Calculated properties

compound  space group  theory  bulk modulus K calculated within the RPA [GPa]  experimental value
ceria (CeO2)  Fm-3m  the RPA on the bulk modulus (on r2SCAN's orbitals)  199  bulk modulus = 230 GPa (cerianite, powder, isothermal, K' assumed 4, diamond anvil cell XRD)
titanium ruthenium osmium antimonide (Ti7Ru6Os3Sb4)  R-3m  the RPA on the bulk modulus (on r2SCAN's orbitals)  230  -
nickel zinc phosphide (NiZnP2)  P-3m1  the RPA on the bulk modulus (on r2SCAN's orbitals)  115  -
ordered Ta0.5Nb0.5C  R-3m  the RPA on the bulk modulus (on r2SCAN's orbitals)  322  -
Zn2InAsN4  I-42m  the RPA on the bulk modulus (on r2SCAN's orbitals)  161  -
intermetallic Ce4Os3  C2/m  the RPA on the bulk modulus (on r2SCAN's orbitals)  115  -
PaBC  Cmcm  the RPA on the bulk modulus (on r2SCAN's orbitals)  252  -